Simulation summary

Compound & Space group & Method & Remark & Mixing enthalpy with respect to I4mm ZrTi3Ge2 and I4mm HfTi3Ge2 [meV/atom] \\
\hline
ordered Hf0.25Zr0.25Ti1.5Ge & Amm2 & SCAN & doubtful: it includes the strain energy of another functional's geometry & 0.443 \\